With DD-PBE0 on HSE06 geometries, we obtain for interstitial N in alpha-quartz SiO2 (P3221) (charge 0, spin 1/2, about C1 symmetry, nucleus: Si with 4 O at 1.61 Å, 4.23 Å from the atom with the most spin) (remark: the isotropic part lacks core polarization) an isotropic ²⁹Si hyperfine coupling a of -0.46 MHz and an axial ²⁹Si hyperfine coupling b (A∥ = a + 2b) of -0.19 MHz.
Calculations on a Fe-on-Si substitution (Fe$_{Si}$) in 4H-SiC (P6$_3$mc, hexagonal) (4H polytype, charge 0, spin 2, on the hexagonal site of Si, about Cs symmetry, nucleus: Si with 4 C at 1.88 to 1.90 Å, 3.07 Å from the atom with the most spin, mean of 2 alike) with DFT-HSE06 (remark: the isotropic part lacks core polarization) yield an isotropic ²⁹Si hyperfine coupling a of -8.22 MHz and an axial ²⁹Si hyperfine coupling b (A∥ = a + 2b) of -0.36 MHz.